First-principles data

At the r2SCAN+D3(BJ)-ATM level, AgO₂Sr (P4/mmm) shows a formation energy per atom of -1.7 eV atom⁻¹. At the DFT (PBEsol) level, Ga₆RhSr (P4/mmm) shows a lowest zone-centre optic mode frequency (negative when imaginary) of 64.04 cm-1, a phonon resistivity ρph perpendicular to c at T = 300 K of 16.85 uOhm cm, a c-axis resistivity due to electron-phonon scattering at 300 K of 33.58 uOhm cm, a dimensionless electron–phonon coupling λel-ph of 0.493 and an electron mean free path at 300 K of 7.569 nm. According to PBEsol0+SOC, M-fergusonite lutetium orthoniobate (+2% biaxial strain in the (001) plane) has a lowest zone-centre optic mode frequency (negative when imaginary) of 104.5 cm-1. At the DFT (PBEsol) level, NbPtZn (P-6m2) shows a density of states N(E) averaged over approximately EF ± 0.2 eV of 0.408 states/eV per atom, a mean Fermi velocity ⟨vF⟩ of 5.835 10⁵ m/s, a polycrystalline shear modulus in the Voigt-Reuss-Hill approximation of 98.24 GPa, a Hill-averaged Young's modulus of 255.6 GPa, an elastic constant C11 of 386.9 GPa and an elastic constant C12 of 168.7 GPa.